Q: What does HSE06 give for the (10-11) surface of Sr6Pt2Au (P-31m) (9.5 Å film)?
A: The density of states within about 0.2 eV of the Fermi level is 0.477 states/eV per atom.